DFT results

## YB12(110) [Fm-3m]/YCrO3(100) [Pnma] junction
r2SCAN+rVV10 results
closest atomic contact across the interface: 1.44 angstrom
interface dipole: 1.80 eV

## YAg(100) [Pm-3m]/BaWO4(001) [I41/a] junction
r2SCAN+rVV10 results
closest atomic contact across the interface: 2.19 angstrom
interface dipole: 0.948 eV

## Al(100) [Fm-3m]/OsP2(101) [Pnnm] junction
r2SCAN+rVV10 results
closest atomic contact across the interface: 2.30 angstrom
interface dipole: -0.344 eV

## Al(100) [Fm-3m]/AuI(001) [P42/ncm] junction
r2SCAN+rVV10 results
closest atomic contact across the interface: 3.52 angstrom
interface dipole: 0.153 eV

## Ca(111) [Fm-3m]/Al5C3N(0001) [P63/mmc] junction
r2SCAN+rVV10 results
closest atomic contact across the interface: 2.81 angstrom
interface dipole: 0.497 eV

## P63/mmc Nb2GaC(0001) on R-3m NaErS2(10-14)
r2SCAN+rVV10 results
closest atomic contact across the interface: 2.57 angstrom
interface dipole: 1.89 eV

## Pd4Se(001) [P-421c]/LaAlO3(110) [Pm-3m] junction, fit 3
r2SCAN+rVV10 results
closest atomic contact across the interface: 2.04 angstrom
interface dipole: 0.373 eV

## LaAlO3(01-12) [R-3c]/Na2S5(001) [Pnma] junction, fit 3
r2SCAN+rVV10 results
closest atomic contact across the interface: 1.62 angstrom

## Cu(111) [Fm-3m]/SrMg2Sb2(10-11) [P-3m1] junction
r2SCAN+rVV10 results
closest atomic contact across the interface: 2.49 angstrom
interface dipole: 1.70 eV

## BiTi8O7(010) [Cmmm]/AlInP2(100) [P-4m2] [zincblende (110)] junction
r2SCAN+rVV10 results
closest atomic contact across the interface: 2.62 angstrom
interface dipole: -1.54 eV

## P63/mmc Ru(0001) on R-3m NaHoS2(0001)
r2SCAN+rVV10 results
closest atomic contact across the interface: 2.97 angstrom
interface dipole: 1.96 eV

## Fm-3m TbTe(100) on Cmcm TiSi2(010)
r2SCAN+rVV10 results
closest atomic contact across the interface: 2.80 angstrom